Hf5S6Se4 (Cm, No. 8)
functional: r²SCAN
remark: doubtful
CBM effective mass: 0.56 mₑ

InGa3O6 (Cm, No. 8), +1.5% biaxial strain in the (001) plane
functional: PBE
lattice parameter a: 13.00 angstrom
cell length b: 3.225 angstrom
c-axis lattice parameter: 5.963 angstrom
ρ: 5.730 g cm⁻³
average nearest-neighbor distance: 1.916 angstrom
shortest Ga–neighbor distance in the first coordination shell: 1.844 angstrom

WMoO6 (P4mm), at 4.5 GPa
functional: PBE0@PBE
theoretical Eg: 2.43 eV

CsKAgInCl6 (P4_2/mmc, No. 131)
functional: PBEsol
mean atomic volume: 27.7 Å^3/atom

KSnPBr2 (P-6m2, No. 187)
functional: r²SCAN
bulk elastic modulus: 31 GPa

BaCaZr2O6 (P4/mmm, No. 123), on the lattice of SrCaZr2O6
functional: LDA
remark: doubtful
hole conductivity effective mass (directional harmonic mean): 1.198 mₑ

CuAu-I AlGaAs2
functional: PBE
min. optical phonon freq. at Γ (imag. as negative): 86.31 1/cm

Ni4GeSi (P-6)
functional: PBEsol
density of states N(E) averaged over approximately EF ± 0.4 eV: 0.408 states/eV per atom